hybrid DFT (HSE06) predicts that Mg3Y2 in P4/mmm has an electronic DOS in a window of about ±0.2 eV centered on the Fermi energy of 0.625 states/eV per atom. DFT (r2SCAN) gives an O substitutional on N (O(N)) in NH4At in P-43m, No. 215 (substitution level 1/8) a length of lattice vector a of 4.441 angstrom and an average bond length at the dopant site (4 nearest neighbors) of 1.145 angstrom. v2-sregTM predicts that an In substitutional on Mg (In(Mg)) (site 2 of 5) in Mg15Bi in P-6m2, No. 187 (substitution level 1/30) has an electronic DOS in a window of about ±0.4 eV centered on the Fermi energy of 0.433 states/eV per atom. DFT-PBEsol predicts that MnFe3Co in Cmmm, No. 65 has a net magnetic moment μ of 1.9 μB/atom. PBEsol+DMFT predicts that a (110)-oriented slab of Ir5CoAl4 (approximately 8 Å thick) has a largest local d moment surviving at long times in the paramagnet of 1.685 Bohr magnetons and a largest instantaneous d-shell magnetic moment of 1.938 Bohr magnetons. PET-MAD-S 1.6 (machine-learned potential) gives MgCd2S2Te in P3m1 a minimum optical phonon frequency ω_min at the Γ point (imaginary modes negative) of 34.37 cm⁻¹. hybrid DFT (HSE06) predicts that a neutral Ba vacancy defect (Vac(Ba)) (site 1 of 3) in Ba5Sr4Ca4 in P-1, No. 2 (26-site supercell) has an electronic DOS in a window of about ±0.4 eV centered on the Fermi energy of 1.186 states/eV per atom. DFT-PBEsol predicts that a Te substitutional on Sb (Te(Sb)) (site 3 of 7) in In2Ga2Al3Sb7 in P1, No. 1 (substitution level 1/14) (remark: doubtful) has a substitution energy E_sub of 0.2 eV. r²SCAN+rVV10 predicts that SrCoAsO6 in P312, No. 149 has a mean atomic volume of 12 Å³/atom. HISS gives a (101) slab of Mg4GaSn in P4/mmm, No. 123 (7.6 Å thin film) an electronic DOS in a window of about ±0.2 eV centered on the Fermi energy of 0.482 states/eV per atom. r²SCAN+SOC predicts that a neutral C-on-N antisite defect (C(N)) (site 1 of 4) in Zr3Nb2CN4 in Cm, No. 8 (30-site supercell) has an electronic DOS in a window of about ±0.4 eV centered on the Fermi energy of 0.341 states/eV per atom. hybrid DFT (HSE06) gives a neutral Sr interstitial in Sr2YRh4Sb3 in P-4m2 (30-atom cell, from the pure elements) (remark: doubtful: it includes the strain energy of another functional's geometry) an E_f of 3.1 eV.